Calculations on Cu6Ag (Immm, orthorhombic) with r2SCAN meta-GGA yield a states at the Fermi level of 0.30 per eV per atom.

With r2SCAN meta-GGA, we obtain for Sr2CrPd3As4 (P-4m2, tetragonal) a states at the Fermi level of 0.50 per eV per atom.

Calculations on Ti2RhGa (Cmmm, orthorhombic) with r2SCAN meta-GGA yield a states at the Fermi level of 0.63 per eV per atom.

With r2SCAN meta-GGA, we obtain for Ni3PdZn4 (R-3m) a states at the Fermi level of 0.50 per eV per atom.

With r2SCAN+rVV10, we obtain for KPd2Bi2 (C2/m, monoclinic) a states at the Fermi level of 0.49 per eV per atom.

Calculations on PdCu2Zn8 (Imm2, orthorhombic) with r2SCAN meta-GGA yield a states at the Fermi level of 0.26 per eV per atom.

With r2SCAN meta-GGA, we obtain for MgZr2Pd9 (P4/mmm, tetragonal) a states at the Fermi level of 0.39 per eV per atom.

Calculations on Ti5CuZn2 (I4/mmm, tetragonal) with r2SCAN meta-GGA yield a states at the Fermi level of 0.62 per eV per atom.

Calculations on Zr2TiNiPd3As4 (Pm, monoclinic) with r2SCAN meta-GGA yield a states at the Fermi level of 0.19 per eV per atom.

Calculations on B2 PdAl with r2SCAN meta-GGA yield a states at the Fermi level of 0.30 per eV per atom.

Calculations on Ag2Au3F6 (R-3c, rhombohedral) with r2SCAN meta-GGA yield a states at the Fermi level of 0.41 per eV per atom.

With r2SCAN meta-GGA, we obtain for NiPdAuSn (F-43m, cubic) a states at the Fermi level of 0.44 per eV per atom.

Calculations on MgHfAu6 (C2/m) with r2SCAN meta-GGA yield a states at the Fermi level of 0.32 per eV per atom.

With r2SCAN meta-GGA, we obtain for Y2IrAl7Ge4 (P-421m, tetragonal) a states at the Fermi level of 0.18 per eV per atom.

Calculations on YScMgRu (P4mm, tetragonal) with r2SCAN meta-GGA yield a states at the Fermi level of 0.53 per eV per atom.

With r2SCAN meta-GGA, we obtain for V6Si5 (Ibam, orthorhombic) a states at the Fermi level of 0.61 per eV per atom.

With r2SCAN meta-GGA, we obtain for La2NbPt3Si4 (P-4m2, tetragonal) a states at the Fermi level of 0.37 per eV per atom.

With r2SCAN meta-GGA, we obtain for MgRh3C (Pm-3m) a states at the Fermi level of 0.69 per eV per atom.

Calculations on Hf2AgAu (P4mm) with r2SCAN meta-GGA yield a states at the Fermi level of 0.49 per eV per atom.

With r2SCAN meta-GGA, we obtain for SrMgZn17 (R3m, rhombohedral) a states at the Fermi level of 0.29 per eV per atom.

Calculations on FeNi2 (C2/m) with r2SCAN meta-GGA yield a states at the Fermi level of 0.77 per eV per atom.

Calculations on Y2ZrRhPt2Zn3 (Amm2, orthorhombic) with r2SCAN meta-GGA yield a states at the Fermi level of 0.61 per eV per atom.

Calculations on La2In2Si (Cmcm, orthorhombic) with r2SCAN meta-GGA yield a states at the Fermi level of 0.42 per eV per atom.

Calculations on Sr2Au8Bi (C2/m, monoclinic) with r2SCAN meta-GGA yield a states at the Fermi level of 0.31 per eV per atom.